Within ωB97M-V/SMD//B3LYP-D4, the Si–O bond-breaking reaction of HF with the tin silicate cluster SiF$_{3}$-OSn(OH)$_{3}$ in water (associative pathway, 3 additional explicit waters, etchant concentration 1 mol/L) (remark: this method missed its lab check; includes the metal's uptake of water; the metal may hold too few waters; forms with a further bridge, which can be much lower, were left out) is found to have a Gibbs free energy of the third intermediate (adduct) relative to the separated reactants at 25 °C of -58.2 kJ mol⁻¹, a relative Gibbs free energy of transition state 4 at 25 °C (Si–O bond cleavage and H transfer, separated reactants = 0) of -30.5 kJ mol⁻¹ and a Gibbs free energy of the product complex relative to the separated reactants at 25 °C of -51.7 kJ mol⁻¹.